{"compound": "Ruddlesden-Popper Sr3Ti2O7 with 1 Hf for Ti in 2 formula units", "system": "stress-free, space group C2", "method": "DD-PBE0 on r2SCAN+rVV10 geometries", "remark": "not checked against measurements", "calculated energy gap [eV]": 3.78}
{"compound": "oxidative reaction between the HO2⁻ ion and the Ge–H bond of GeH(SiH3)F–H (model cluster for SiGe) in aqueous medium", "system": "3 extra explicit H2O, [etchant] = 1 M, multistep oxidation pathway", "method": "ωB97M-V/SMD//B3LYP-D4", "remark": "this method missed its lab check", "G_rel of the reactant complex (RC) at 25 °C, with the infinitely separated reactants set to zero [kJ mol⁻¹]": 17.8, "ΔG(separated reactants → intermediate adduct) at 25 °C [kJ mol⁻¹]": -19.2, "ΔG(separated reactants → product complex) at 25 °C [kJ mol⁻¹]": -388.5}
{"compound": "Pt(001)/w-AlN(0001)/Pt(001) capacitor in short circuit", "system": "8 cation planes thick, fcc Pt strained to fit the film, abrupt single-domain model, at the interface that the polarization points toward", "method": "r2SCAN+rVV10", "remark": "not checked against measurements", "distance between the film's outermost cation plane and the first electrode plane [Å]": 2.37, "intralayer buckling of the electrode's 1st layer [Å]": 0.15, "Bader charge per unit area of the electrode half nearer the interface [e/nm²]": -6.64, "mean Bader charge on the outermost nitrogen atoms of the film [e]": -2.36, "maximum N–cation rumpling at the film's termination (positive for N outward) [Å]": -0.61}
{"compound": "C at the Σ17 (410)[001] symmetric tilt grain boundary in fcc Cu", "system": "interstitial, 3.79 solute atoms per nm²", "method": "r2SCAN + Landauer transport", "remark": "this method missed its lab check on pure metals' clean boundaries; may not be converged", "excess specific resistance relative to the clean boundary [fΩ m²]": 0.41, "RA [fΩ m²]": 0.539, "⟨R⟩, average electron reflection probability [%]": 38.0, "Landauer conductance per unit area [×10¹⁵ S/m²]": 0.7051}
{"compound": "t-phase ZrO2 (P42/nmc) doped with 6.25% Ga (cation-site basis) and 3.12% F (anion-site basis)", "system": "zero external stress, random alloy modelled by one Zr30Ga2O62F2 SQS", "method": "PBEsol", "remark": "not checked against measurements", "direction-averaged optical permittivity": 5.40}
{"compound": "gaseous InBr3(NCMe)", "system": "name: (acetonitrile)tribromoindium", "method": "ωB97M-V//ωB97X-D3(BJ)", "remark": "not checked against measurements", "vertical ionization energy [eV]": 9.92, "adiabatic ionization energy [eV]": 9.14, "vertical EA [eV]": 0.08, "electron affinity (adiabatic, anion in loosely held pieces) [eV]": 2.05, "VDE (fragmented anion, loosely held together) [eV]": 3.84}
{"compound": "aqueous hydrolysis of the Si-O bond of SiF3-OSi(NH2)3 (SiON cluster model) assisted by H3PO4", "system": "3 additional explicit H₂O, etchant at 1 mol L⁻¹, associative reaction path", "method": "LC-ωPBE-D3(BJ)/SMD//B3LYP-D4", "remark": "this method missed its lab check; in ωB97M-V/SMD it lies below a neighboring minimum, so is no barrier from that side", "Gibbs free energy change at 25 °C from the isolated reactants to the third transition state (transfer of hydrogen) [kJ mol⁻¹]": -38.6, "Gibbs free energy change at 25 °C from the separated reactants to transition state 4 (H-transfer step) [kJ mol⁻¹]": -10.1}
{"compound": "MgCp2 adsorbed on amorphous Al2O3 with 7.2 OH per nm²", "system": "adsorbed as the whole molecule, 0.90 per square nanometre", "method": "rev-vdW-DF2//r2SCAN+rVV10", "remark": "not checked against measurements; partly dissociated, with a bond stretched by over 18%; one small patch, and a learned potential made the glass; the surface is metastable, as it has a lower form; a bond of the surface opens", "adsorption energy (negative if bound) [eV]": -1.62}
{"compound": "interstitial molecular O2 in amorphous gallium zinc oxide (Ga:Zn = 2:1)", "system": "at a site beside a void where it rests at charge 0 as a triplet O2 molecule, with O bonded to Zn at 2.34 Å, Zn at 2.48 Å, and O bonded to Zn at 2.37 Å", "method": "r2SCAN", "remark": "a learned potential made the glass; not checked against measurements, and a related check on crystals missed; one site in one model; includes a lasting rearrangement of the glass", "effective electron correlation energy (U) [eV]": 0.64}
{"compound": "gas-phase reaction ZrMeCl3 → ZrMeCl2 + Cl", "method": "CCSD(T)//PBE0-D3(BJ)", "remark": "not checked against measurements", "bond dissociation enthalpy, ΔH_298 [kJ mol⁻¹]": 493.6}
{"compound": "otherwise clean Si0.5Ge0.5(001)-2×1, strained to the lattice of Si (−2.0%)", "system": "reaction SiH2CH3* → SiH(CH3)* + H* (decomposition of an adsorbed fragment; the group's H moves to a surface Si atom that is three or more bonds from its site, and its Si atom bonds to a surface Ge atom that is two bonds from its site) at the two atoms of one dimer (Si-SiH2CH3 and Si-H), 2.36 nm² cell", "method": "transition-state theory on r2SCAN+rVV10", "remark": "this method missed its lab check on barriers; a spin crossing wasn't calculated; a state with two lone dangling bonds may have a lower, spin-polarized form; a structure isn't fully relaxed; one random arrangement of the alloy", "log10(k/s⁻¹) from the start of the reaction path at 400 °C": 6.1, "log10(k/s⁻¹) from the start of the reaction path at 600 °C": 7.7, "log10(k/s⁻¹) from the start of the reaction path at 800 °C": 8.7, "log10(k/s⁻¹) from the start of the reaction path at 1000 °C": 9.4}
{"compound": "amorphous ternary oxide containing indium and gallium in a mole ratio of 1 to 1", "system": "Ga atom (bonded to 4 O; 3.72 Å from the defect) at an O vacancy (charge 0; the missing O was bonded to 3 In; nearest metals In at 1.8 Å, In at 2.0 Å, In at 2.0 Å, Ga at 3.2 Å and In at 3.6 Å)", "method": "r2SCAN", "remark": "such values missed their lab check; a learned potential made the glass", "⁷¹Ga NMR quadrupolar coupling parameter C_Q [MHz]": 18.5, "asymmetry parameter of the nuclear quadrupole interaction": 0.28}
{"compound": "removal of one hydrogen atom from an isolated SeH(NCO) molecule to leave Se(NCO)", "method": "CCSD(T)//ωB97X-D3(BJ)", "remark": "not checked against measurements", "bond dissociation energy (BDE) at 0 K [eV]": 3.01}
{"compound": "non-crystalline SiO2 with 4.1 surface OH groups per square nanometer", "system": "reaction O-H* + CoCp2 → O-Co(C5H5)* + CpH (CoCp2 = bis(cyclopentadienyl)cobalt) at a full inhibitor layer of acetic acid (bound by AcOH + OH* → C2H3O2* + H2O; 3.4 per nm²), less one molecule per cell,, lateral cell area 1.45 nm², under 10 Pa of gas", "method": "transition-state theory on optB88-vdW//r2SCAN+rVV10", "remark": "not checked against measurements; its electronic state is in doubt; one patch of a glass that a learned potential made; the slab has a lower form; with estimated vibrations", "log10 of the site-normalized net reaction rate in s⁻¹ at 150 °C, with competing channels neglected": -9.0, "log10 of the site-normalized net reaction rate in s⁻¹ at 250 °C, with competing channels neglected": -7.5, "log10 of the site-normalized net reaction rate in s⁻¹ at 350 °C, with competing channels neglected": -6.4}
{"compound": "gas-phase dissociative electron attachment e⁻ + MoO2Cl2(NMe3) → MoO2Cl(NMe3) + Cl⁻", "method": "PBE0-D3(BJ)//ωB97X-D3(BJ)", "remark": "not checked against measurements", "thermochemical threshold at 0 K [eV]": -0.23}
{"compound": "(110) face of bare tungsten", "system": "ordered monolayer of the phosphonic acid C12H24F3O3P (R-PO(OH)2 → RPO3H* + ½ H2, R = 12,12,12-trifluorododecyl), coverage 4.72 molecules nm⁻², 1 per surface cell", "method": "rev-vdW-DF2", "remark": "not checked against measurements", "ΔE_rxn per molecule (vs uncoated surface + gas, negative if favourable) [eV]": -3.81, "reaction energy per unit area relative to the uncoated surface and gas-phase molecules (negative = favorable) [eV/nm²]": -18.0, "surface work function prior to functionalisation [eV]": 5.07}